DFT results

With RPBE, we obtain for a •O≡Hf3 center near the interface of a-HfO₂ with single-layer MoS₂ (1.4 Å into the amorphous HfO2 from interface 2, total charge 0, reaction: O-H + H′2 → O-H′ + HH′) (remark: one path at one site in one model; not checked against measurements) an energy of the initial state relative to the neutral passivated site alone and H2 in the gas of 0.87 eV and an energy of the final state relative to the neutral passivated site alone and H2 in the gas of 0.87 eV.
Calculations on a threefold-coordinated Ga atom with one dangling bond and three N neighbours, near the interface between SiO₂ and the polar faces of Al₀.₂₅Ga₀.₇₅N (0.6 Å into the Al0.25Ga0.75N from interface 1, the metal face, (0001), of Al0.25Ga0.75N against SiO2, total charge 0, reaction: among the atoms of Ga-H + H′2, a step that breaks Ga-H and H-H and forms Ga-O and H-H) with r2SCAN+rVV10 (remark: one path at one site in one model; the H2 is bound to the site; not checked against measurements) yield an energy of the initial state relative to the neutral passivated site alone and H2 in the gas of -0.40 eV.